First-principles data

Calculations on Hf on Al's site next to interstitial N in wurtzite AlN (P63mc) (charge +1, spin 1/2, about C1 symmetry, nucleus: Al with 4 N at 1.86 to 1.93 Å, 2.35 Å from the atom with the most spin) with PBEsol on HSE06 geometries yield an aluminum-27 nuclear quadrupole coupling eQV_zz/h of 12.6 MHz and an integrated spin magnetization in the atom's Voronoi volume of 0.022 electrons.
Calculations on an iridium substitutional on aluminum in alpha-aluminum oxide (charge +1, spin 1/2, about C3 symmetry, nucleus: Al with 6 O at 1.81 to 2.07 Å, 2.72 Å from the atom with the most spin) with HSE06 yield an aluminum-27 nuclear quadrupole coupling eQV_zz/h of 7.41 MHz, an electric field gradient asymmetry parameter of 0.00, an integrated spin magnetization in the atom's Voronoi volume of 0.001 electrons and a d contribution to the site's PAW-sphere spin magnetisation of -0.001 electrons.